Calculated properties

| crystal | space group | theory | result |
|---|---|---|---|
| Mn₃CoO₄ | R3̄m | PBEsol | density of states within about 0.2 eV of the Fermi level 0.733 states/eV per atom; spin polarisation near the Fermi level -10.17 %; largest spin moment on one atom 3.792 μB |
| SnTiN₂ | R3̄m | r²SCAN | density of states within about 0.2 eV of the Fermi level 0.160 states/eV per atom; mean Fermi velocity 3.005 10⁵ m/s |